## tetragonal ZrO2:Sn (P42/nmc, Sn at 6.25% of cations), in-plane cell vectors of the polar phase's (001) plane scaled by -2% biaxial strain, own orientation of lowest energy, one special quasi-random Zr30Sn2O64 cell
HSE06 on r2SCAN+rVV10 geometries results
remark: not checked against measurements
highest occupied level relative to that of the polar Pca2_1 film, aligned at the anions: -0.11 eV
CBM relative to the polar Pca21 film's CBM, anion-aligned: 0.14 eV

## antipolar orthorhombic (Pbca) ZrO2 with Nd on 6.25% of the cation sites and compensating vacancies on 1.56% of the O sites, clamped to the polar phase's (111) plane at +2% biaxial strain, in its own lowest orientation, one quasi-random Zr30Nd2O63 cell
HSE06 on r2SCAN+rVV10 geometries results
remark: not checked against measurements; 4f levels left out
highest occupied level relative to that of the polar Pca2_1 film, aligned at the anions: -0.07 eV
CBM relative to the polar Pca21 film's CBM, anion-aligned: 0.26 eV

## tetragonal (P42/nmc) ZrO2 with La on 6.25% of the cation sites and compensating vacancies on 1.56% of the O sites, clamped to the polar phase's (001) plane at -3% biaxial strain, in its own lowest orientation, one quasi-random Zr30La2O63 cell
HSE06 on r2SCAN+rVV10 geometries results
remark: not checked against measurements
highest occupied level relative to that of the polar Pca2_1 film, aligned at the anions: -0.08 eV
CBM relative to the polar Pca21 film's CBM, anion-aligned: 0.40 eV